Calculations on Sb-121 Mossbauer data on Ag1 Ni3 Sb8 (R-3, No. 148) with r2SCAN yield a mean IS (vs. InSb) of -1.30 mm/s.
Calculations on the 119Sn Mössbauer spectrum of Mg2Au4InSn (R-3m) with r2SCAN yield a Sn isomer shift relative to CaSnO3 or SnO2 of 2.24 mm/s, a tin quadrupole splitting Δ of -0.08 mm/s, a principal EFG component V_zz at the Sn site of 0.98 ×10²¹ V/m² and an EFG asymmetry parameter η at the Sn site of 0.00.
With r2SCAN, we obtain for BaC2O4·H2O (C2/m, No. 12) a Ba 5p electron count per atom (filled states) of 6.0, an occupied Ba 5p band centre relative to the VBM of -10.26 eV, a H 1s electron count per atom (filled states) of 0.4, an occupied H 1s band centre relative to the VBM of -7.33 eV, a C 2p electron count per atom (filled states) of 1.9 and an occupied C 2p band centre relative to the VBM of -6.13 eV.
With r2SCAN shifted to the HSE06 gap, we obtain for F6 Fr2 Ga1 Tl1 (Fm-3m, No. 225) a lowest photon energy with direct absorption coefficient α_dir ≥ 10 μm⁻¹ of 6.56 eV, an optical absorption coefficient for vertical transitions at a wavelength of 589 nm of 0.00 per μm and an ideal PCE at 0.5 μm absorber thickness (direct transitions only) of 0.0 %.
Calculations on Bi1 Cd1 K2 Sb1 Sr1 (Pmc2_1, No. 26) with r2SCAN+rVV10 yield an atomic volume of 34.0 Å3/atom.
With r2SCAN+rVV10, we obtain for Y6ZnSe4 (Cmcm) an Y 4d electron count per atom (filled states) of 2.2, a DOS-weighted average of E − E_F over occupied Y 4d states of -2.73 eV, a Zn 3d electron count per atom (filled states) of 9.9, a DOS-weighted average of E − E_F over occupied Zn 3d states of -7.03 eV, a Se 4p electron count per atom (filled states) of 4.6 and a DOS-weighted average of E − E_F over occupied Se 4p states of -5.09 eV.
With r2SCAN, we obtain for Ba1 Mg1 O8 Si2 Sr2 (P-3m1, No. 164) a slope of E_g versus pressure of 62.7 meV/GPa, a calculated derivative of the band gap with respect to ln V of -6.89 eV, a calculated derivative of the smallest direct gap with respect to ln V of -6.13 eV and a bulk modulus of 110 GPa.
Calculations on Ca5 In1 Zn4 (P4/mmm, No. 123) with r2SCAN yield an interband imaginary permittivity ε″ at 3 eV of 5.8 and an interband imaginary permittivity ε″ at 5 eV of 4.1.
Calculations on B2 Ba2 Mg1 S6 (C2/m, No. 12) with r2SCAN yield a principal EFG component V_zz at the Ba site of 5.95 ×10²¹ V/m², an EFG asymmetry parameter η at the Ba site of 0.14, a magnitude of the Ba quadrupole coupling constant of 33.9 MHz, a highest NQR transition frequency for Ba of 17.0 MHz, a principal EFG component V_zz at the Mg site of 2.02 ×10²¹ V/m² and an EFG asymmetry parameter η at the Mg site of 0.26.
With r2SCAN, we obtain for Mo1 Rh9 Sc2 (P4/mmm, No. 123) a bare conduction-electron plasma energy E_p of 4.94 eV, a minimum principal-axis bare plasma energy ħω_p,min of 4.51 eV, a lowest plasmon frequency of 9.69 eV, a plasmonic figure of merit −ε′/ε″ at 633 nm of 0.37, a solar absorptance of an opaque sample of 31 % and a visible light transmittance of a 10 nm film of 13 %.
Calculations on IrGa3 (Imm2) with r2SCAN yield an interband imaginary permittivity ε″ at 3 eV of 17 and an interband imaginary permittivity ε″ at 5 eV of 14.
With r2SCAN, we obtain for Au2 La3 Rh7 (R-3m, No. 166) a DOS(E_F) (with SOC) of 0.63 per eV per atom.
With r2SCAN, we obtain for SrPd2Si (Pmmn) a Pd 4d electron count per atom (filled states) of 9.4, a DOS-weighted average of E − E_F over occupied Pd 4d states of -3.61 eV, a Si 3p electron count per atom (filled states) of 3.2 and a DOS-weighted average of E − E_F over occupied Si 3p states of -3.38 eV.
With r2SCAN, we obtain for LaAc2NpO8 (P2/m) a mean Bader basin volume V_Bader of La of 18.9 Å^3, a mean Bader basin volume V_Bader of Ac of 21.1 Å^3, a mean Bader basin volume V_Bader of Np of 13.4 Å^3 and a mean Bader basin volume V_Bader of O of 14.0 Å^3.
Calculations on Nb2 Rh2 Ti3 (I4/mmm, No. 139) with r2SCAN yield a shortest Ti–Rh bond length of 2.68 Å and a distance between nearest niobium atoms of 2.78 Å.
Calculations on Ag3 In1 (Pmmn, No. 59) with r2SCAN yield a D(E_F) of 0.30 per eV per atom.
With r2SCAN, we obtain for Zr3Pd4Sb4 (Pm) a formation energy of -0.76 eV per atom.
Calculations on CuFeCrS4 (P4122) with r2SCAN yield an elastic shear modulus of 45.1 GPa, an elastic modulus (E) of 117 GPa, a Poisson coefficient of 0.30, a crystal density of 4.33 g/cm^3, a bulk modulus of 95.0 GPa and a universal anisotropy factor A_U of 0.03.
Calculations on C5H9N3O (P2_1/c, No. 14) with r2SCAN+rVV10 yield a conduction-band effective mass of 7.40 m₀.
Calculations on Fe1 Ni9 Ta2 (P4/mmm, No. 123) with r2SCAN yield an elastic constant C11 of 317 GPa, an elastic constant C12 of 189 GPa, an elastic constant C13 of 187 GPa, an elastic constant C33 of 302 GPa, an elastic constant C44 of 111 GPa and an elastic constant C66 of 106 GPa.
Calculations on Au3 Ba4 Sn1 (Pmm2, No. 25) with r2SCAN yield a mean Bader basin volume V_Bader of Ba of 31.3 Å^3, a mean Bader basin volume V_Bader of Au of 38.5 Å^3 and a mean Bader basin volume V_Bader of Sn of 42.0 Å^3.
With r2SCAN, we obtain for Au4 Ca3 Sn2 (C2/m, No. 12) an average net Bader charge per Ca atom of 1.44 e, an average net Bader charge per Au atom of -1.08 e and an average net Bader charge per Sn atom of 0.00 e.
Calculations on Pt6AgSn (P4/mmm) with r2SCAN yield a formation energy of -0.17 eV per atom.
Calculations on Ba1 Be2 F8 Tl2 (R-3m, No. 166) with r2SCAN+rVV10 yield a ΔE(VB1–VB2) of 0.01 eV.